Computed values

α-cristobalite SiO₂(101) surface with 4.9 single silanol groups per nm², those unreacted O-H bonds that were held in place (4 per cell) around the step O-HfCl3* + tBuOH → O-HfCl2(OtBu)* + HCl (earlier: HfCl4 binds at O-H and loses Cl as HCl), in-plane cell area of 1.6 nm² / finite-field PBEsol (remark: not checked against measurements; each bond is taken as a local mode) / total infrared stretching intensity before the reaction step, polarised perpendicular to the surface: 161 km/mol
a-InGaZnO₄ surface at a coverage of 6.9 OH/nm², those unreacted O-H bonds that were held in place (3 per cell) around the step O-AlCl2* + H2O → O-AlCl(OH)* + HCl (earlier: AlCl3 monomer binds at O-H and loses Cl as HCl), in-plane cell area of 1.2 nm² / finite-field PBEsol (remark: not checked against measurements; one small patch, and a learned potential made the glass; each bond is taken as a local mode) / total infrared stretching intensity before the reaction step, polarised perpendicular to the surface: 45 km/mol
(2×1)-reconstructed Si(100) surface with each dimer atom capped by a single H, those unreacted Si-H bonds that were held in place (5 per cell) around the step Si-H* + CoCp2 → Si-C5H5* + CoH(C5H5), in-plane cell area of 1.2 nm² / finite-field PBEsol (remark: not checked against measurements; each bond is taken as a local mode) / total infrared stretching intensity before the reaction step, polarised perpendicular to the surface: 68 km/mol
β-Si3N4(0001) with 6.0 NH2 and 6.0 NH per nm², those unreacted N-H bonds that were held in place (21 per cell) around the step N-H* + SiPh(OMe)3 → N-SiPh(OMe)2* + MeOH, 1.5 nm² cell / finite-field PBEsol (remark: not checked against measurements; the product may have lower forms; each bond is taken as a local mode) / total IR intensity of their stretching modes after the reaction step (electric field normal to the surface): 202 km/mol
hydroxyl-terminated hexagonal La₂O₃(0001) with a surface OH density of 10.0 nm⁻², those unreacted O-H bonds that were held in place (3 per cell) around the step O-H* + MoO2Cl2 → O-MoO2Cl* + HCl, in-plane cell area of 1.2 nm² / finite-field PBEsol (remark: not checked against measurements; one of several forms of this termination; the product may have lower forms; each bond is taken as a local mode) / total IR intensity of their stretching modes after the reaction step (electric field normal to the surface): 28 km/mol
NH₂/H-terminated GaN(101̄0) (one NH₂ on each surface Ga, one H on each surface N), those unreacted N-H bonds that were held in place (13 per cell) around the step N-H* + SiMe3(NMe2) → N-SiMe3* + HNMe2, in-plane cell area of 1.0 nm² / finite-field PBEsol (remark: not checked against measurements; another conformer than in r2SCAN+rVV10; the product may have lower forms; each bond is taken as a local mode) / total IR intensity of their stretching modes after the reaction step (electric field normal to the surface): 70 km/mol
AlN(10-10), with one OH on each top Al and one H on each top N, those unreacted O-H bonds that were held in place (2 per cell) around the step O-H* + HfCl4 → O-HfCl3* + HCl, 0.9 nm² cell / finite-field PBEsol (remark: not checked against measurements; each bond is taken as a local mode) / total infrared stretching intensity before the reaction step, polarised perpendicular to the surface: 21 km/mol